Computed values

RbCu2(SO4)2(OH)·H2O (No. 8) / DFT (r2SCAN) / formation enthalpy -1.34 eV/atom
SnRe2Ti3 (No. 123) / DFT (r2SCAN) / volumetric mass density 10.86 g/cm^3 / energy relative to the most stable decomposition products 1 meV per atom / cohesive energy per atom 5.77 eV/atom / electronic DOS g(EF) 0.23 per eV per atom
Zn7Y16CaS32 (No. 215) / r2SCANh / formation enthalpy -2.04 eV/atom
CuNiSbS3 (P212121), (102) surface, no spin / DFT (r2SCAN) (remark: may be polar) / surface energy 0.45 J/m²
CoY3O6 (No. 36) / r2SCAN+rVV10 / largest atom-resolved magnetic moment 2.70 Bohr magnetons / magnetization 0.36 T / lowest energy among non-FM spin configurations, referenced to FM 1 meV per magnetic atom
SrSnO3 (P63/mmc) / DFT (r2SCAN) / net magnetization 0.00 μ_B/atom
Ti7Al2O15 (No. 12), (100) surface, slab: large / DFT (r2SCAN) / Ead of F using r²SCAN -2.236 eV
AlZnAsS (No. 160) / DFT (r2SCAN) / volumetric mass density 3.83 g/cm^3 / cohesive energy per atom 3.32 eV/atom / electronic DOS g(EF) 0.062 per eV per atom